KLaTeS (No. 160) by r2SCAN+rVV10 -> avg. Bader charge (K) 0.80 e, avg. Bader charge (La) 1.83 e, avg. Bader charge (Te) -1.25 e, avg. Bader charge (S) -1.38 e
Ni5Pt7 (No. 5) by r2SCAN -> avg. Bader charge (Ni) 0.42 e, avg. Bader charge (Pt) -0.30 e
La2Ir5B4 (No. 69) by r2SCAN -> avg. Bader charge (La) 1.60 e, avg. Bader charge (Ir) -0.65 e, avg. Bader charge (B) 0.01 e
Sc5As4Te (No. 71) by r2SCAN -> avg. Bader charge (Sc) 1.66 e, avg. Bader charge (As) -1.74 e, avg. Bader charge (Te) -1.30 e
UNi4In (No. 216) by r2SCAN -> avg. Bader charge (U) 1.30 e, avg. Bader charge (Ni) -0.39 e, avg. Bader charge (In) 0.26 e
Sr3Cu2IrO9 (No. 164) by r2SCAN -> avg. Bader charge (Sr) 1.64 e, avg. Bader charge (Cu) 1.45 e, avg. Bader charge (Ir) 2.24 e, avg. Bader charge (O) -1.12 e
Tl2UI4Br2 (C2/m) by r2SCAN+U -> avg. Bader charge (Tl) 0.70 e, avg. Bader charge (U) 2.10 e, avg. Bader charge (I) -0.57 e, avg. Bader charge (Br) -0.61 e
La5Al2Ge2 (No. 64) by r2SCAN -> avg. Bader charge (La) 1.29 e, avg. Bader charge (Al) -1.36 e, avg. Bader charge (Ge) -1.87 e
Ca3InSn2 (No. 123) by r2SCAN -> avg. Bader charge (Ca) 1.33 e, avg. Bader charge (In) -1.17 e, avg. Bader charge (Sn) -1.41 e
PdIn6 (No. 123) by r2SCAN -> avg. Bader charge (Pd) -0.81 e, avg. Bader charge (In) 0.14 e
ordered Ba0.5Ca0.5TiN2 (No. 99) by r2SCAN -> avg. Bader charge (Ba) 1.37 e, avg. Bader charge (Ca) 1.53 e, avg. Bader charge (Ti) 1.97 e, avg. Bader charge (N) -1.71 e
V4SbS8 (No. 216) by r2SCAN -> avg. Bader charge (V) 1.50 e, avg. Bader charge (Sb) 1.29 e, avg. Bader charge (S) -0.91 e
TbBi2O4Br (No. 123) by r2SCAN -> avg. Bader charge (Tb) 2.25 e, avg. Bader charge (Bi) 1.87 e, avg. Bader charge (O) -1.31 e, avg. Bader charge (Br) -0.72 e
Ba3Sr3Sb2As4 (P-62m) by r2SCAN+rVV10 -> avg. Bader charge (Ba) 1.31 e, avg. Bader charge (Sr) 1.40 e, avg. Bader charge (Sb) -1.33 e, avg. Bader charge (As) -1.37 e
Y3MgAl2 (No. 164) by r2SCAN -> avg. Bader charge (Y) 1.27 e, avg. Bader charge (Mg) 0.55 e, avg. Bader charge (Al) -2.18 e
Ca2Ni4InSi3 (P-4m2) by r2SCAN -> avg. Bader charge (Ca) 1.39 e, avg. Bader charge (Ni) -0.63 e, avg. Bader charge (In) 0.20 e, avg. Bader charge (Si) -0.15 e
Sc2Hf6Zr (No. 12) by r2SCAN -> avg. Bader charge (Sc) 1.11 e, avg. Bader charge (Hf) -0.37 e, avg. Bader charge (Zr) -0.01 e
PbNp2O8 (No. 12) by r2SCAN -> avg. Bader charge (Pb) 1.58 e, avg. Bader charge (Np) 2.94 e, avg. Bader charge (O) -0.93 e
BiAlAsO6 (No. 163) by r2SCAN -> avg. Bader charge (Bi) 2.31 e, avg. Bader charge (Al) 2.59 e, avg. Bader charge (As) 2.90 e, avg. Bader charge (O) -1.30 e
MnRuAs6 (C2/m) by r2SCAN -> avg. Bader charge (Mn) 0.86 e, avg. Bader charge (Ru) 0.02 e, avg. Bader charge (As) -0.15 e
Ba3CaIr2O9 (P-3m1) by r2SCAN -> avg. Bader charge (Ba) 1.59 e, avg. Bader charge (Ca) 1.56 e, avg. Bader charge (Ir) 2.01 e, avg. Bader charge (O) -1.15 e
CuCd(SeO3)2 (No. 14) by r2SCAN+U -> avg. Bader charge (Cu) 1.26 e, avg. Bader charge (Cd) 1.41 e, avg. Bader charge (Se) 2.06 e, avg. Bader charge (O) -1.13 e
BaSr2Ag6 (No. 191) by r2SCAN -> avg. Bader charge (Ba) 1.25 e, avg. Bader charge (Sr) 1.40 e, avg. Bader charge (Ag) -0.68 e
MgAgIn (P-62m) by r2SCAN -> avg. Bader charge (Mg) 1.53 e, avg. Bader charge (Ag) -1.12 e, avg. Bader charge (In) -0.41 e